## BaSn4 in No. 119
r2SCAN results
calculated density: 5.56 g cm⁻³
E_hull (compound itself excluded from the hull): 272 meV/atom
atomization energy per atom: 3.16 eV per atom
density of states at the Fermi level: 0.66 per eV per atom

## KNa2AuO2 in No. 72
r2SCAN results
calculated density: 5.30 g cm⁻³
atomization energy per atom: 3.17 eV per atom

## CaMg3CdTe5 in No. 160
r2SCAN results
calculated density: 3.98 g cm⁻³
E_hull (compound itself excluded from the hull): 75 meV/atom
atomization energy per atom: 3.02 eV per atom

## SrY2O4 in No. 227
r2SCAN+U results
calculated density: 4.68 g cm⁻³
E_hull (compound itself excluded from the hull): 26 meV/atom
observed: SrY2O4 (Pnma): density 5.28 g/cm³ (polycrystal, 298 K, 98.8% dense, geometric measurement)

## L12 ScPt3
r2SCAN results
calculated density: 16.63 g cm⁻³
E_hull (compound itself excluded from the hull): -134 meV/atom
atomization energy per atom: 6.39 eV per atom
density of states at the Fermi level: 0.73 per eV per atom

## tetragonal PdBi2
r2SCAN results
calculated density: 11.50 g cm⁻³
E_hull (compound itself excluded from the hull): 63 meV/atom
atomization energy per atom: 3.04 eV per atom
density of states at the Fermi level: 0.43 per eV per atom
observed: density 11.87 g/cm³ (β, X-ray density)

## FeOsO4 in No. 13
r2SCAN+U results
calculated density: 8.16 g cm⁻³

## AgMn3O6 in No. 12
r2SCAN+U results
calculated density: 5.24 g cm⁻³
E_hull (compound itself excluded from the hull): 23 meV/atom

## K3AuSe2 in No. 167
r2SCAN results
calculated density: 3.75 g cm⁻³
E_hull (compound itself excluded from the hull): -57 meV/atom
atomization energy per atom: 2.97 eV per atom

## HfOsP in P-62m
r2SCAN results
calculated density: 14.72 g cm⁻³
E_hull (compound itself excluded from the hull): 15 meV/atom
atomization energy per atom: 6.91 eV per atom
density of states at the Fermi level: 0.62 per eV per atom

## MgMnO(PO4) in C2/c
r2SCAN results
calculated density: 3.65 g cm⁻³
E_hull (compound itself excluded from the hull): 20 meV/atom
atomization energy per atom: 5.35 eV per atom

## Cs2PtP6 in No. 162
r2SCAN results
calculated density: 4.12 g cm⁻³
E_hull (compound itself excluded from the hull): 188 meV/atom
atomization energy per atom: 3.50 eV per atom

## MnFeCrS4 in Imma
r2SCAN results
calculated density: 3.75 g cm⁻³
E_hull (compound itself excluded from the hull): 32 meV/atom
atomization energy per atom: 4.20 eV per atom
density of states at the Fermi level: 0.04 per eV per atom

## Co2I3Cl in No. 4
r2SCAN+rVV10 results
calculated density: 4.49 g cm⁻³
E_hull (compound itself excluded from the hull): 34 meV/atom
atomization energy per atom: 3.04 eV per atom

## NaSrP in P-62m
PBE results
calculated density: 3.06 g cm⁻³
E_hull (compound itself excluded from the hull): -70 meV/atom
atomization energy per atom: 2.88 eV per atom

## marcasite-type FeP2
r2SCAN results
calculated density: 5.19 g cm⁻³
E_hull (compound itself excluded from the hull): -38 meV/atom
atomization energy per atom: 4.25 eV per atom
observed: density 5.107 g/cm³ (loellingite, 298 K)

## VO2 in No. 31
r2SCAN+U results
calculated density: 4.65 g cm⁻³
E_hull (compound itself excluded from the hull): -10 meV/atom
observed: VO2 (P21/c): density 4.65 g/cm³ (specific gravity)

## NpRh2Si2 in No. 139
PBE results
calculated density: 10.03 g cm⁻³
E_hull (compound itself excluded from the hull): -82 meV/atom
atomization energy per atom: 5.94 eV per atom
density of states at the Fermi level: 1.14 per eV per atom

## YNiIn2 in No. 63
r2SCAN results
calculated density: 7.61 g cm⁻³
E_hull (compound itself excluded from the hull): -38 meV/atom
atomization energy per atom: 3.93 eV per atom
density of states at the Fermi level: 0.41 per eV per atom

## Cs2GaAlS4 in No. 5
PBE results
calculated density: 3.10 g cm⁻³
E_hull (compound itself excluded from the hull): 1 meV/atom
atomization energy per atom: 3.68 eV per atom

## MgPdTe in F-43m
r2SCAN+rVV10 results
calculated density: 6.75 g cm⁻³
E_hull (compound itself excluded from the hull): 30 meV/atom
atomization energy per atom: 3.64 eV per atom
density of states at the Fermi level: 0.03 per eV per atom

## Os2TiSn in No. 225
r2SCAN results
calculated density: 14.60 g cm⁻³
E_hull (compound itself excluded from the hull): 95 meV/atom
atomization energy per atom: 6.30 eV per atom

## BaAg2 in No. 227
PBE results
calculated density: 7.27 g cm⁻³
atomization energy per atom: 2.49 eV per atom
density of states at the Fermi level: 0.33 per eV per atom

## Zr2BeB3 in No. 191
r2SCAN results
calculated density: 5.65 g cm⁻³
atomization energy per atom: 6.49 eV per atom
density of states at the Fermi level: 0.22 per eV per atom